{"compound": "Mn2Ge", "space_group": "P63/mmc", "system": "-1% uniaxial strain parallel to [0001]", "method": "PET-OMat-S (machine-learned potential)", "strain energy E_s [meV atom⁻¹]": 0.800, "uniaxial tensile stress (negative in compression) [GPa]": -2.090}
{"compound": "MgZnSe2", "space_group": "P-6m2", "system": "+3% axial strain along [0001] at fixed cross-section", "method": "PET-MAD-S 1.6+D3(BJ) (machine-learned potential)", "strain energy E_s [meV atom⁻¹]": 4.571, "uniaxial tensile stress (negative in compression) [GPa]": 1.967}
{"compound": "Hg3Zn5S6Te2", "space_group": "P3m1", "system": "-0.5% uniaxial strain parallel to [0001]", "method": "Stillinger-Weber (force field)", "strain energy E_s [meV atom⁻¹]": 0.167, "uniaxial tensile stress (negative in compression) [GPa]": -0.448}
{"compound": "V5Se4", "space_group": "I4/m", "system": "under biaxial strain of +2.25% in the (001) plane", "method": "r²SCAN", "strain energy E_s [meV atom⁻¹]": 11.28, "average in-plane stress (tensile positive) [GPa]": 5.106}
{"compound": "LaIr2Zn2", "space_group": "I4/mmm", "system": "sheared by +5.4% between the [100] and [001] axes", "method": "MACE-MPA-0 (machine-learned potential)", "strain energy E_s [meV atom⁻¹]": 1.341, "shear stress τ [GPa]": 0.572}
{"compound": "Ta3NbN4", "space_group": "Imm2", "system": "under biaxial strain of +1% in the (010) plane", "method": "PET-OMat-S (machine-learned potential)", "strain energy E_s [meV atom⁻¹]": 5.257, "average in-plane stress (tensile positive) [GPa]": 7.428}
{"compound": "tetragonal lead monoxide", "system": "sheared by +6.75% between the [100] and [001] axes", "method": "rVV10", "strain energy E_s [meV atom⁻¹]": 5.167, "shear stress τ [GPa]": 1.172}
{"compound": "CePt4In", "space_group": "F-43m", "system": "(001) in-plane biaxial strain of +2%, no out-of-plane cell relaxation", "method": "HSE", "strain energy E_s [meV atom⁻¹]": 17.49, "average in-plane stress (tensile positive) [GPa]": 7.225}
{"compound": "Sr3CaSe4", "space_group": "Pm-3m", "system": "sheared by +3.38% between the [110] and [001] axes", "method": "BLYP", "strain energy E_s [meV atom⁻¹]": 2.554, "shear stress τ [GPa]": 0.771}
{"compound": "8H-SiC", "space_group": "P63mc", "system": "+3.6% shear strain between [11-20] and [1-100]", "method": "Tersoff (force field)", "strain energy E_s [meV atom⁻¹]": 7.544, "shear stress τ [GPa]": 6.471}
{"compound": "SrCu2O2", "space_group": "I41/amd", "system": "under biaxial strain of +3% in the (100) plane", "method": "MACE-MPA-0+D3(BJ) (machine-learned potential)", "strain energy E_s [meV atom⁻¹]": 13.17, "average in-plane stress (tensile positive) [GPa]": 4.507}
{"compound": "CuHg2AlSe4", "space_group": "Cm", "system": "+1% uniaxial strain parallel to [001]", "method": "GGA-PBEsol", "strain energy E_s [meV atom⁻¹]": 0.332, "uniaxial tensile stress (negative in compression) [GPa]": 0.457}
{"compound": "TiZrO4", "space_group": "C2/m", "system": "-3% uniaxial strain along [001]", "method": "rigid-ion Morse (force field)", "strain energy E_s [meV atom⁻¹]": 7.683, "uniaxial tensile stress (negative in compression) [GPa]": -6.124}
{"compound": "Li7Mg5Ni4Ag2", "space_group": "Cm", "system": "under biaxial strain of -1% in the (001) plane", "method": "PET-OMAD-S (machine-learned potential)", "strain energy E_s [meV atom⁻¹]": 0.992, "average in-plane stress (tensile positive) [GPa]": -1.080}
{"compound": "Hg2Cd3S4Te", "space_group": "R3m", "system": "under biaxial strain of +1.5% in the (10-10) plane", "method": "r²SCAN", "strain energy E_s [meV atom⁻¹]": 2.276, "average in-plane stress (tensile positive) [GPa]": 1.028}
{"compound": "Cr2B3", "space_group": "Cmcm", "system": "+0.5% uniaxial strain parallel to [010]", "method": "SevenNet-l3i5 (machine-learned potential)", "strain energy E_s [meV atom⁻¹]": 0.212, "uniaxial tensile stress (negative in compression) [GPa]": 1.727}